Q: What does r2SCAN meta-GGA give for BaAu4Cd2 [Pnnm]?
A: The mass density is 11.99 g/cm³, the signed distance to the hull of all other phases (positive above) is 8 meV per atom, the cohesive energy is 3.04 eV per atom and the electronic DOS g(E_F) is 0.34 per eV per atom.

Task: estimate the r2SCAN+rVV10 result for BiI2Cl [Immm].
Answer: mass density 5.32 g/cm³, signed distance to the hull of all other phases (positive above) 37 meV per atom and cohesive energy 2.40 eV per atom

Q: What does r2SCAN meta-GGA give for ScIr2In [Fm-3m]?
A: The mass density is 13.68 g/cm³, the signed distance to the hull of all other phases (positive above) is -20 meV per atom, the cohesive energy is 5.90 eV per atom and the electronic DOS g(E_F) is 0.11 per eV per atom.

Task: estimate the r2SCAN+rVV10 result for ThS [Fm-3m].
Answer: mass density 9.45 g/cm³, signed distance to the hull of all other phases (positive above) -147 meV per atom, cohesive energy 6.79 eV per atom and electronic DOS g(E_F) 0.62 per eV per atom
In experiments on it, the density is 9.57 g/cm³ (NaCl type) and the cohesive energy is 6.55 eV per atom (heat of atomization).

Task: estimate the r2SCAN meta-GGA result for La2C2I [Pnma].
Answer: mass density 5.88 g/cm³, cohesive energy 5.78 eV per atom and electronic DOS g(E_F) 0.34 per eV per atom

Q: What does r2SCAN meta-GGA give for Lu2(BO3)F3 [R32]?
A: The mass density is 6.68 g/cm³, the signed distance to the hull of all other phases (positive above) is 47 meV per atom and the cohesive energy is 6.65 eV per atom.

Task: estimate the DFT (PBEsol) result for Li2ZnAl2O5 [P21].
Answer: mass density 3.40 g/cm³

Task: estimate the r2SCAN meta-GGA result for K2MgIn6 [P-3m1].
Answer: mass density 4.96 g/cm³, cohesive energy 2.15 eV per atom and electronic DOS g(E_F) 0.536 per eV per atom

Q: What does r2SCAN meta-GGA give for ScCo2Ge2 [I4/mmm]?
A: The mass density is 7.02 g/cm³, the signed distance to the hull of all other phases (positive above) is 12 meV per atom, the cohesive energy is 4.70 eV per atom and the electronic DOS g(E_F) is 0.41 per eV per atom.

Q: What does r2SCAN+rVV10 give for Li3Y4Ir2I6 [Pm]?
A: The mass density is 5.96 g/cm³, the signed distance to the hull of all other phases (positive above) is 39 meV per atom, the cohesive energy is 4.31 eV per atom and the electronic DOS g(E_F) is 0.38 per eV per atom.

Task: estimate the r2SCAN meta-GGA result for CaGdIr2H4 [Amm2].
Answer: mass density 9.58 g/cm³, cohesive energy 4.30 eV per atom and electronic DOS g(E_F) 0.175 per eV per atom

Q: What does r2SCAN meta-GGA give for SrNiF6 [R-3m]?
A: The mass density is 4.48 g/cm³ and the cohesive energy is 4.21 eV per atom.

Q: What does r2SCAN meta-GGA give for TlLaCdSe3 [Cmcm]?
A: The mass density is 6.21 g/cm³ and the cohesive energy is 3.76 eV per atom.

Task: estimate the r2SCAN meta-GGA result for Cu2AlBS4 [I-4].
Answer: mass density 3.77 g/cm³, signed distance to the hull of all other phases (positive above) 12 meV per atom and cohesive energy 4.37 eV per atom

Q: What does r2SCAN+rVV10 give for CaBiI [I4/mmm]?
A: The mass density is 6.44 g/cm³, the signed distance to the hull of all other phases (positive above) is 36 meV per atom, the cohesive energy is 3.27 eV per atom and the electronic DOS g(E_F) is 0.16 per eV per atom.

Task: estimate the r2SCAN meta-GGA result for CsCo2TaSe6 [Cm] (non-spin-polarized).
Answer: mass density 5.39 g/cm³ and cohesive energy 4.06 eV per atom